{"formula": "cubic SnCd4GeO8", "sg": "F-43m, no. 216", "case": "neutral vacant tin site (VSn), 56-atom cell", "xc": "DFT (PBEsol)", "total magnetization of the cell [μB]": 4, "highest spin moment of any atom [μB]": 0.538}
{"formula": "tetragonal UOS", "sg": "P4/nmm, no. 129", "case": "substitutional phosphorus impurity at the sulfur site (PS), 1 in 8", "xc": "DFT (PBEsol)", "total magnetization of the cell [μB]": 14.25, "highest spin moment of any atom [μB]": 1.517}